Computed values

PBEsol, at the ground state's structure run on tetragonal Al4Li5N20P4Si2Y5 (space group I-4, tetragonal) finished: Ce(III) 5d level depth below E_C (est.) = 0.82 eV
DFT-r2SCAN run on cubic FeGa4Ge3Ni24 (space group Pm-3m, cubic) finished: shear modulus G = 97 GPa, E-modulus = 251 GPa